With r2SCAN+rVV10, we obtain for a rock-salt thorium monoselenide (100)/tetragonal thorium oxytelluride (001) junction (remark: this method failed a lab check: work of separation) an ideal work of separation of 1.09 J m-2.

With r2SCAN+rVV10, we obtain for an orthorhombic ruthenium diboride (110)/tetragonal K2HgO2(001) junction (remark: this method failed a lab check: work of separation) an ideal work of separation of 0.41 J m-2.